{"formula": "W(110) with 0.9 Cl per nm² on its terrace", "case": "etch step *WCl + *Cl → WCl2(g) (the W is an adatom, and takes Cl from the terrace), 1.13 nm² cell", "xc": "r²SCAN+rVV10", "W-Cl separation at the saddle point (bond formed in the reaction) [Å]": 2.85, "W-Cl distance at the transition state, a bond that the reaction breaks, shorter of two [Å]": 2.65, "W–Cl distance at the saddle point, longer of two bonds broken by the reaction [Å]": 4.23, "lower bound on ν‡, the imaginary frequency at the saddle point [cm-1]": 65}